Computed values

Formula; Symmetry; Functional; Result
ScSbO4; Cmmm, no. 65; r2SCAN, averaged at 300 K; average hole effective mass 1.81 m_e
OsP3; P-1, no. 2; r2SCAN meta-GGA; magnetization M 0.00 μ_B/atom
NaMn2As2; I4/mmm, no. 139; r2SCAN meta-GGA; heat of formation -0.55 eV atom⁻¹
AsPS3; P1, no. 1; HSE06 hybrid DFT; theoretical energy band gap 2.27 eV